Calculated properties

DFT-r2SCAN gives Cs2NaTiCl6 (space group Fm-3m, cubic) (at 3 GPa) a spin polarization near the Fermi level of 100 % and a maximum local spin moment of 0.865 μB.